Calculated properties

r2SCAN run on (213) DyPS4 surface in I41/acd, #142, outermost layer S (out of PS), subsurface 2 S, S, 2 S, 2 Dy, P (out of PS) and P3S3 (remark: 4f levels left out) finished: theoretical band gap at the surface = 2.40 eV
r2SCAN run on Na2Te2O5 (sodium ditellurite) in C2/c, #15, (100)-oriented surface, outermost layer O, subsurface NaO finished: E_surf = 0.31 J/m^2
r2SCAN run on (100) InCa4Ge4 surface in C2/c, #15, outermost layer In, subsurface Ca finished: electron work function = 4.00 eV
r2SCAN with HSE06 band edges run on Sr5Ge2N6 in C2/c, La on Sr's site, site 8f at 0.16 0.41 0.72, in equilibrium with the phases into which the crystal would decompose finished: defect formation energy E^f for a mid-gap Fermi level = -0.02 eV